Calculated properties

* aqueous conversion of [Fe(NH3)6]³⁺ (octahedral, doublet) to [Fe(NH3)6]³⁺ (octahedral, sextet): LC-ωPBE-D3(BJ)/SMD//B3LYP-D4 with no outer waters (remark: not checked against measurements) standard Gibbs energy change at 25 °C 20.2 kJ mol⁻¹
* dissociative ionization of gaseous RuOI₂ into RuI₂ + O⁺ + 2 e⁻ by electron impact: PBE0-D3(BJ)//ωB97X-D3(BJ) (remark: not checked against measurements; a ground state's spin is unsure) thermochemical threshold Eth(0 K) 18.05 eV
* an O vacancy in amorphous InGaZnO4 of low density (4.75 g/cm³), 168-atom sample no. 3: HSE (remark: a learned potential made the glass; not checked against measurements) Em (long-range, from the deepest site), q = +2 1.65 eV
* fully passivated Si(100)-2×1 with one OH on each dimer atom along one side of the row and one H on each along the other, band of the Si-O stretch of OH bonded to Si (one mode per cell) at the reacting site before the step O-H* + MoO2Cl2 → O-MoO2Cl* + HCl, cell area 1.2 nm²: GGA-PBEsol average length of the stretching bonds 1.677 Å
* gaseous MoO2Cl2(OMe2), name: dichloro(dimethyl ether)dioxomolybdenum: B2GP-PLYP-D3(BJ)//ωB97X-D3(BJ) (remark: not checked against measurements) vertical ionization potential 10.97 eV, adiabatic ionization potential (cation consists of loosely bound fragments) 9.92 eV, vertical electron affinity (VEA) 0.96 eV, adiabatic electron affinity for forming the anion as weakly bound fragments 2.09 eV, VDE of the anion (dissociated into weakly bound fragments) 2.90 eV
* sublimation Al2(C5H10N)2H4(s) → Al2(C5H10N)2H4(g) (C5H10N has SMILES C1CC[N-]CC1), P21/c phase, molecular solid, 2 formula units in each primitive cell: r2SCAN-D4//rev-vdW-DF2 (remark: the same calculation in rev-vdW-DF2 missed its lab check on differences between like compounds) electronic energy change on sublimation (no vibrational terms) 95.6 kJ mol⁻¹, Δ_subH at 298 K 91.0 kJ mol⁻¹, ΔE_disp (D4 part of the static sublimation energy) 59.5 kJ mol⁻¹
* a free-standing (001) film of 2 cation layers cut from tetragonal (P42/nmc) Hf0.5Zr0.5O2, indexed on a 3.6 × 3.6 × 5.2 Å cell, Hf and Zr in alternate planes, with 2 × (O replaced by 2 F) on each face per 26 Å² cell: r2SCAN+rVV10 (remark: not checked against measurements; the film left that phase as it relaxed, and what it became depends on the search) cation layer 1–2 spacing (surface layer = 1, avg. of both sides) 2.702 Å
* amorphous In-Ga-Zn oxide (In:Ga:Zn = 4:2:3), O atom (bonded to 2 In and 1 Ga; 2.89 Å from the defect) at interstitial H (charge +1; as a hydroxyl; nearest metals Zn at 2.4 Å, In at 2.5 Å, Zn at 2.5 Å, In at 2.6 Å and In at 2.6 Å): r²SCAN (remark: not checked against measurements; a learned potential made the glass; without the cell's charged background, about 0.2 eV higher per unit of positive charge; with the core hole its sign may differ) initial-state O 1s binding energy relative to the average for oxygen in the defect-free film 0.32 eV, initial-state chemical shift of the O 1s XPS binding energy from the same atom's defect-free value 0.03 eV
* aqueous Hf(OH)₃-OHf(OH)₃ + OH⁻ reaction (Hf–O cleavage, HfO₂ cluster model), no further explicit waters, etchant at 1 mol/L, hydrolysis: r2SCAN-D4/SMD//B3LYP-D4 (remark: this method missed its lab check; the metal has fewer neighbors than in many solids, so may react far more easily than its film; the metal may hold too few waters; with so few waters the separated reactants lie too high, so the etchant seems too reactive; ωB97M-V's barriers on metals are below measured ones; forms with a further bridge, which can be much lower, were left out) activation free energy at 25 °C (largest rise from the reactants or any earlier minimum) 89.5 kJ mol⁻¹, log10(k_Eyring/s⁻¹) per bond at 25 °C with 1 mol/L etchant -2.9
* hydroxylated m-HfO₂(-111) slab with 2.3 singly coordinated and 2.3 bridge-bonded OH groups per nm² of surface, surface Hf atom (bonded to 6 O, and to F of the adsorbate; 1.9 Å below the adsorbate-free surface's top heavy atom; one of 2 alike) beside intact adsorbed octafluorocyclobutane, θ = 0.76 nm⁻²: PBEsol ΔSCF on r2SCAN+rVV10 geometries (remark: its lab check passed, but had no case like this; its calibration, in a metal, may not carry over; less sure for a transition metal in a compound) Hf 4f7/2 BE (vs. E_vac of the adsorbate-free surface, one-point calibration to experiment) 21.17 eV
* the gas-phase reaction Zn(OH)2 → Zn(OH) + OH: PBE0-D3(BJ) (remark: not checked against measurements) ΔH_diss(298 K) of the bond 395.6 kJ mol⁻¹, ΔS of reaction at T = 298 K and p = 1 bar 145 J/(mol K)
* Si–N bond cleavage in the silicon oxynitride cluster model Si(NHSiH₃)(OSiH₃)(OH)-NHSiH₃ by OH⁻ in aqueous solution, with 3 extra explicit water molecules and 1 M etchant, via an associative route: r2SCAN-D4/SMD//B3LYP-D4 (remark: this method missed its lab check; ωB97M-V's Si-N barriers are far below those from measured etch rates) activation free energy at 25 °C (largest rise from the reactants or any earlier minimum) 39.6 kJ mol⁻¹, log10(k_Eyring/s⁻¹) per bond at 25 °C with 1 mol/L etchant 5.9
* amorphous indium zinc oxide with an atomic In:Zn ratio of 1:3, Zn atom (neighbours O at 1.91, 1.92 and 2.01 Å; nearest metal Zn at 3.01 Å; 2.0 Å from the defect) at an O vacancy (charge +1; the missing O was bonded to 1 In and 3 Zn; nearest metals Zn at 1.8 Å, Zn at 2.0 Å, Zn at 2.4 Å, In at 2.6 Å and Zn at 3.1 Å): HSE06 on r2SCAN geometries (remark: a learned potential made the glass; it may ionize in a larger cell; this form is never the stable one in HSE06) s-projected atomic spin population (PAW sphere) 0.034 electrons, np↑ − np↓ within the atomic PAW sphere 0.038 electrons, d component of the site-projected spin magnetisation (PAW sphere) 0.007 electrons
* AlN(0001) surface with 75% of the surface Al sites terminated by OH and 25% by H₂O, band of the O-H stretch of hydrogen-bonded OH2 bonded to Al (the highest in wavenumber of 6 such; one mode per cell), cell area 1.0 nm²: rev-vdW-DF2 (remark: the slab has an unscreened polarization field) average length of the stretching bonds 1.005 Å
* dried a-SiO₂ with strained, exposed Si atoms and 1.4 free OH groups per nm², surface Si atom (bonded to 3 O, and to O of the adsorbate; 1.5 Å below the adsorbate-free surface's top heavy atom) beside reacted BuPO3H2 (split into C4H10O3P (on Si) and H (on O)), θ = 0.69 nm⁻²: r2SCAN+rVV10 (remark: one small patch, and a learned potential made the glass; the surface is metastable, as it has a lower form; other products may be lower) min. Si-O bond distance 1.61 Å, max. Si-O bond distance 1.63 Å, bond length between surface Si and adsorbate O 1.65 Å
* elementary step CCH₂CH₂CO* + * → CCHCH₂CO* + H* on Ru(0001): harmonic transition-state theory on optB88-vdW//rev-vdW-DF2 (remark: the same calculation in rev-vdW-DF2 missed its lab check on barriers) log10 of the rate constant of the forward reaction in s⁻¹ at 200 °C 7.9, log10 of the rate constant of the forward reaction in s⁻¹ at 300 °C 8.8, log10 of the rate constant of the forward reaction in s⁻¹ at 400 °C 9.4, log10 of the reverse rate constant in s⁻¹ at 300 °C, per site at unit coverages 8.1